Calculated properties

- Sr₄Bi₂O (space group I4mm, No. 107): r²SCAN+rVV10 formation energy -1.74 eV/atom
- Sc2InAl (space group Fm-3m): r²SCAN formation energy -0.46 eV/atom
- Ca₆PbO₈ (space group Fm-3m, No. 225): HSE06 formation energy -2.58 eV/atom
- Zr₂N₂Po (space group P6₃/mmc, No. 194): r²SCAN formation energy -1.52 eV/atom
- Sr3Ta2O7 (space group I4/mmm): r²SCAN formation energy -3.10 eV/atom
- CuGa₂(SeO₃)₄ (space group P2₁/c, No. 14): r²SCAN+U+rVV10 formation energy -1.22 eV/atom
- Sc₃TlB (space group Pm-3m, No. 221): r²SCAN formation energy -0.44 eV/atom
- Fe₃GaSi₂ (space group P6/mmm, No. 191): r²SCAN formation energy -0.21 eV/atom
- CdInSbSe (space group R3m, No. 160): HSE06+D3 formation energy -0.37 eV/atom
- Ca₂MgIr₂ (space group Immm, No. 71): r²SCAN formation energy -0.43 eV/atom
- Rb₆Si₁₀O₂₃ (space group Amm2, No. 38): r²SCANh formation energy -2.85 eV/atom
- SrCaZn (space group Pnma, No. 62): r²SCAN formation energy -0.15 eV/atom
- anorpiment (As₂S₃): r²SCAN+rVV10 formation energy -0.17 eV/atom [experiment: As2S3 (orpiment, P21/c): formation enthalpy -88.7 kJ/mol (single crystal, 298 K)]
- orthorhombic GeSe: rev-vdW-DF2 formation energy -0.25 eV/atom [experiment: formation enthalpy -50.3 kJ/mol (298.15 K, fluorine combustion calorimetry)]
- CdO (space group Fm-3m): r²SCAN formation energy -1.26 eV/atom [experiment: formation enthalpy -258.35 kJ/mol (single crystal, 298 K)]
- Ho₂Re₂C₃ (space group C2/m, No. 12): PBEsol formation energy -0.41 eV/atom
- Pt₈Zn (space group I4/mmm, No. 139): r²SCAN formation energy -0.18 eV/atom
- Te4O9 (space group R-3): r²SCAN+rVV10 formation energy -1.12 eV/atom
- 4Hb-TaS₂ (space group P6₃/mmc, No. 194): r²SCAN+rVV10 formation energy -1.21 eV/atom [experiment: TaS2 (hexagonal): formation enthalpy -1.223 eV/atom (298 K)]
- VTe₄ (space group P4/mcc, No. 124): r²SCAN+rVV10 formation energy -0.24 eV/atom
- ordered CdSiAs₁.₅P₀.₅ (space group C2, No. 5): r²SCAN formation energy -0.22 eV/atom
- RbLa₂Ti₂TaO₁₀ (space group P4mm, No. 99): r²SCAN formation energy -3.37 eV/atom
- Cr₄SnS₈ (space group F-43m, No. 216): r²SCAN formation energy -0.91 eV/atom
- Ba5In4Te4S7 (space group Imm2): HSE06+D3 formation energy -1.54 eV/atom
- Zr₂TiRh₃ (space group Immm, No. 71): r²SCAN formation energy -0.88 eV/atom
- BaOsSi (space group P4/nmm, No. 129): optB86b-vdW formation energy -0.37 eV/atom
- ZnAlPSe (space group Pmm2): r²SCAN formation energy -0.76 eV/atom
- Ba₃SeO₆ (space group C2/m, No. 12): r²SCAN formation energy -2.23 eV/atom
- InGa2N3 (space group Cmc21): r²SCAN formation energy -0.46 eV/atom
- Cs₂TiSe₄ (space group C2/m, No. 12): r²SCAN+rVV10 formation energy -1.27 eV/atom
- Zr₂TiO₆ (space group Pbcn, No. 60): r²SCAN formation energy -3.60 eV/atom
- TiPt4Zn3 (space group Pmma): r²SCAN formation energy -0.76 eV/atom